Crystal & Symmetry & Functional & Theoretical band gap [eV] \\
\hline
Pd₂WV & Cmmm & HISS+SOC & 0.00 \\
Zr3MoSi2Ge2 & Pmm2 & hybrid DFT (HSE06) & 0.00 \\